First-principles data

[DFT-r2SCAN] Bi1 La1 Na2 O4 [P2/m]: electron effective mass = 0.50 mₑ
[DFT-r2SCAN] Eu1 Hf1 O3 [Imma]: electron effective mass = 0.51 mₑ
[r2SCAN+rVV10] Br6 Ca1 U1 [C2/c]: electron effective mass = 26.00 mₑ
[r2SCAN+rVV10] Cd1 Cs2 P2 Rb2 [R-3m]: electron effective mass = 0.31 mₑ
[DFT-r2SCAN] Au1 O4 Rb4 [I4/m]: electron effective mass = 9.50 mₑ
[DFT-r2SCAN] Ag6 F8 Pd1 [P-31m]: electron effective mass = 0.45 mₑ
[r2SCAN+rVV10] ordered SnSe0.5S1.5 [R-3m]: electron effective mass = 0.41 mₑ
[r2SCAN+rVV10] Po2 Rb1 Ti1 [C2/c]: electron effective mass = 1.60 mₑ
[r2SCAN+U] Al4 O9 V2 [P-3c1]: electron effective mass = 5.90 mₑ
[r2SCAN+U] Co2 Ir1 O6 [P42/mnm]: electron effective mass = 3.00 mₑ
[DFT-r2SCAN] Cs2LaPu3O12 [C2/m]: electron effective mass = 3.20 mₑ
[r2SCAN+rVV10] Ac2 Ho1 Rb3 Te6 [C2/m]: electron effective mass = 0.52 mₑ
[r2SCAN+rVV10] Au2(SeO3)2(SeO4) [Cmc21]: electron effective mass = 0.54 mₑ
[r2SCAN+rVV10] SnC2O4 (stannous oxalate) [C2/c]: electron effective mass = 5.30 mₑ
[DFT-r2SCAN] ordered Ba0.5Sr0.5Y2CuO5 [Pmc21]: electron effective mass = 19.00 mₑ
[r2SCAN+U] Mn4 O12 P3 Rb1 [Pnnm]: electron effective mass = 0.53 mₑ